MnNbAs2 [Pnma, No. 62]; r2SCAN; nearest neighbours (Mn–As): 2.48 Å; nearest neighbours (Nb–As): 2.64 Å
C15H12FN3O2 [P-1]; r2SCAN+rVV10; nearest neighbours (H–N): 1.01 Å; nearest neighbours (C–H): 1.08 Å; nearest neighbours (C–N): 1.16 Å; nearest neighbours (C–O): 1.22 Å; nearest neighbours (C–F): 1.35 Å; nearest neighbours (C–C): 1.38 Å